gas-phase dissociative electron attachment e⁻ + ZrCl3(StBu) → ZrCl2(StBu) + Cl⁻
functional: ωB97M-V//ωB97X-D3(BJ)
remark: not checked against measurements
E_th (thermochemical, 0 K): 1.37 eV